Simulation summary

* Ni(CH2CHCH2)Cp adsorbed on Ni/Si-terminated NiSi(111) precovered with 1.9 (Cp) per nm², cell cross-section 1.54 nm^2: r2SCAN+rVV10//rev-vdW-DF2 (remark: the same calculation in rev-vdW-DF2 missed its lab check on clean surfaces) formation energy (against Ni(CH2CHCH2)Cp(g)) -2.18 eV
* As on Ga's site near the interface of Al2O3 on cation-terminated In0.5Ga0.5As(001), 3.1 Å into the In0.5Ga0.5As from interface 1, the upper cation-terminated (001) face of In0.5Ga0.5As against Al2O3, at a site bonded to 4 As, Fermi level at the VBM of In0.5Ga0.5As, against grey As and α-Ga: r2SCAN (remark: one site in one model; not checked against measurements) formation energy (charge +2) 1.86 eV, formation energy (charge +1) 1.84 eV
* hydrogen interstitial close to the amorphous La2O3/amorphous SiO2 interface, interface 1, 4.0 Å into a-La2O3, bonds to 1 La + 1 O (q = +1) and to 3 La (q = -1), Fermi energy at the top of the a-La2O3 valence band, relative to H2 molecules: HISS (remark: one site in one model; the H stays a proton, with its electrons on the stack's own atoms; a charge may be bound only by the small cell; not checked against measurements) formation energy (charge 0) 0.71 eV
* amorphous indium gallium oxide (In:Ga = 1:5 in atomic ratio) with interstitial oxygen, at a site where it rests at charge 0 as a peroxide ion, with O bonded to Ga at 1.86 Å, Ga at 2.35 Å, and O bonded to Ga at 2.04 Å, Ga at 2.19 Å, In at 2.32 Å, Fermi level at the conduction band minimum, against ½O2: r2SCAN (remark: a learned potential made the glass; not checked against measurements, and a related check on crystals missed; a single hole may be bound too weakly; one site in one model; includes a lasting rearrangement of the glass) formation energy (charge -1) -0.30 eV
* CH2CHCH2 adsorbate on the silicon-terminated (111) face of NiSi2 already covered by 2.6 additional silicon atoms per square nanometer, cell cross-section 1.15 nm^2: RPBE//rev-vdW-DF2 (remark: the same calculation in rev-vdW-DF2 missed its lab check on clean surfaces) formation energy (against CH4(g) and H2(g)) 3.37 eV, change in adsorption energy from the clean surface (positive if weaker) 0.21 eV
* La_Si defect near the polar-face SiO2/4H-SiC interface, 0.9 Å into the 4H-SiC from interface 2, the C face, (000-1), of 4H-SiC against SiO2, at a site bonded to 4 C, Fermi level at the VBM of 4H-SiC, against double hcp La and Si: r2SCAN (remark: one site in one model; includes a wider rearrangement of the stack; not checked against measurements) formation energy (charge +1) 4.01 eV, formation energy (charge 0) 4.57 eV, formation energy (charge -1) 6.13 eV
* Ir(C2H4)2Cp adsorbed on Ir(111) precovered with 7.4 O per nm², cell cross-section 1.61 nm^2: r2SCAN+rVV10//rev-vdW-DF2 (remark: the same calculation in rev-vdW-DF2 missed its lab check on clean surfaces) formation energy (against Ir(C2H4)2Cp(g)) -1.81 eV, change in adsorption energy from the clean surface (positive if weaker) -0.41 eV
* interstitial O near the interface of amorphous Al2O3 on amorphous In3GaZn2O8, 6.2 Å into the amorphous In3GaZn2O8 from interface 2, bonded to 1 In + 2 O at charge +2, bonded to 2 In + 1 Zn at charge -2, Fermi level at the VBM of amorphous In3GaZn2O8, against O2 molecules: r2SCAN (remark: one site in one model; not checked against measurements) formation energy (charge +1) 0.16 eV, formation energy (charge 0) 0.45 eV
* missing oxygen atom near the interface of o-Hf0.5Zr0.5O2(100) on a-Al2O3, 4.2 Å into the amorphous Al2O3 from interface 1, at a site bonded to 3 Al, Fermi level at the VBM of orthorhombic Hf0.5Zr0.5O2, against O2 molecules: HISS (remark: one site in one model; not checked against measurements) formation energy (charge +1) 2.70 eV, formation energy (charge 0) 7.02 eV
* Al(acac)(CH3) adsorbed on Ru(10-11), acac: acetylacetonate: RPBE//rev-vdW-DF2 (remark: the same calculation in rev-vdW-DF2 missed its lab check) formation energy (against Al(s), CH4(g), H2O(g) and H2(g)) 4.32 eV
* Al(N(CH3)2)Cl bound to the Al termination of NiAl(100): r2SCAN+rVV10//rev-vdW-DF2 (remark: the same calculation in rev-vdW-DF2 missed its lab check) formation energy (against Al(s), CH4(g), NH3(g), HCl(g) and H2(g)) -1.64 eV
* NH2(ads) on (Al,Co)-terminated CoAl(110) with Al(CH3)(ads) already present at 6.6 nm⁻², cell cross-section 0.91 nm^2: RPBE//rev-vdW-DF2 (remark: the same calculation in rev-vdW-DF2 missed its lab check on clean surfaces; the layer rearranges into a higher form than its reference, and a lower one may exist) formation energy (against NH3(g) and H2(g)) 0.91 eV, change in adsorption energy from the clean surface (positive if weaker) 1.02 eV
* Ir(CH2CHCH2)(ads) on (Al,Ir)-terminated IrAl(110) with AlCl(ads) already present at 5.9 nm⁻², cell cross-section 1.02 nm^2: r2SCAN+rVV10//rev-vdW-DF2 (remark: the same calculation in rev-vdW-DF2 missed its lab check on clean surfaces; an adsorbed state may be short-lived) formation energy (against Ir(s), CH4(g) and H2(g)) 1.85 eV, change in adsorption energy from the clean surface (positive if weaker) -1.44 eV
* H interstitial at SiO2/polar Al0.25Ga0.75N interfaces, 1.0 Å into the amorphous SiO2 from interface 1, the metal face, (0001), of Al0.25Ga0.75N against SiO2, bonded to 1 O at charge +1, bonded to 1 Ga at charge -1, Fermi level at the VBM of Al0.25Ga0.75N, against H2 molecules: HSE06 (remark: one site in one model; the H stays a proton, with its electrons on the stack's own atoms; not checked against measurements) formation energy (charge 0) 0.64 eV
* SiH2I adsorbed on Si-terminated IrSi(011) (axes b < a < c) precovered with 8.3 I per nm², cell cross-section 1.57 nm^2: RPBE//rev-vdW-DF2 (remark: the same calculation in rev-vdW-DF2 missed its lab check on clean surfaces; the layer rearranges into a higher form than its reference, and a lower one may exist; an adsorbed state may be short-lived) formation energy (against SiH4(g), HI(g) and H2(g)) 0.83 eV, change in adsorption energy from the clean surface (positive if weaker) 2.58 eV
* H_i in the interfacial region of GeO2 on Ge(110), 5.6 Å into the amorphous GeO2 from interface 2, bonded to 1 O at charge +1, bonded to 1 O at charge -1, Fermi level at the VBM of Ge, against H2 molecules: HSE06 (remark: one site in one model; its rebonding leaves an atom further out short of a bond; the H stays a proton, with its electrons on the stack's own atoms; not checked against measurements) formation energy (charge 0) 0.82 eV, formation energy (charge -1) 1.19 eV
* SiFI* on Si-terminated Mo5Si3(110): rev-vdW-DF2 (remark: this method missed its lab check) formation energy (against HF(g), SiH4(g), HI(g) and H2(g)) -3.06 eV
* CHC(O)O adsorbed on the Rh (100) facet: r2SCAN+rVV10//rev-vdW-DF2 (remark: the same calculation in rev-vdW-DF2 missed its lab check) formation energy (against CH4(g), H2O(g) and H2(g)) 2.71 eV
* Cu(P(CH3)3) adsorbed on Al-terminated θ-CuAl2(001) precovered with 10.9 Al per nm², 1.83 nm² cell: rev-vdW-DF2 (remark: this method missed its lab check on clean surfaces) formation energy (against Cu(s), CH4(g), PH3(g) and H2(g)) -0.42 eV
* oxygen interstitial close to the amorphous HfO2/amorphous InGa3Zn2O8 interface, 0.1 Å into the amorphous HfO2 from interface 2, bonded to 1 Hf + 2 O at charge +2, bonded to 2 Hf + 1 In at charge -2, Fermi level at the VBM of amorphous InGa3Zn2O8, against O2 molecules: r2SCAN (remark: one site in one model; not converged with the cell's size; not checked against measurements) formation energy (charge -2) 2.27 eV
* interstitial oxygen near the interface of SiO2 with Si0.75Ge0.25(001) pseudomorphically strained to Si, 1.2 Å into the Si0.75Ge0.25 from interface 2, bonded to 2 Si at charge 0, Fermi level at the VBM of Si0.75Ge0.25, against O2 molecules: r2SCAN (remark: one site in one model; not checked against measurements) formation energy (charge 0) -3.75 eV
* interstitial O near the interface of Al2SiO5 on GaN(0001), 4.6 Å into the amorphous Al2SiO5 from interface 2, the N face, (000-1), of GaN against Al2SiO5, bonded to 2 Al + 1 O at charge 0, bonded to 2 Al at charge -2, Fermi level at the VBM of GaN, against O2 molecules: HISS (remark: one site in one model; not checked against measurements) formation energy (charge 0) 0.86 eV
* H_O (one H on an O site) in amorphous In-Ga-Mg oxide with In:Ga:Mg = 1:1:1, mean over sites, EF = E_CBM, vs. ½O2 and ½H2: DD-PBE0 (remark: a learned potential made the glass; not checked against measurements; some of its traps are shallow in r2SCAN, and may ionise in a larger cell) formation energy (charge -1) 3.76 eV
* CHOH on C6H6-precovered Mo(110) (1.7 C6H6/nm²), cell cross-section 1.75 nm^2: RPBE//rev-vdW-DF2 (remark: the same calculation in rev-vdW-DF2 missed its lab check on clean surfaces) formation energy (against CH4(g), H2O(g) and H2(g)) 1.92 eV